DFT results

Q: What does DD-RSH-CAM give for Ba2HfZrO6 (space group P4/mmm, no. 123)?
A: The calculated Eg is 5.93 eV.

Q: What does MS1 give for ilmenite-type zinc metasilicate (-2.25% uniaxial deformation along [1-100], cell otherwise fixed)?
A: The calculated Eg is 4.47 eV.

Q: What does HISS+SOC give for LiBiH6 (space group P312, no. 149) (remark: doubtful)?
A: The calculated Eg is 0.62 eV.

Q: What does HSE06 give for Ru4NiPd3P4 (space group P-43m)?
A: The calculated Eg is 0.00 eV.